Formula  Symmetry  Method  Remark  E − E(P4/nmm ordering) [meV per atom]
PdAu  I4/mmm  DFT (PBEsol)  doubtful: it includes the strain energy of another functional's geometry  -14.77
Ag₂IBr  P4/mmm, tetragonal  DFT-LDA  doubtful: it includes the strain energy of another functional's geometry  1.590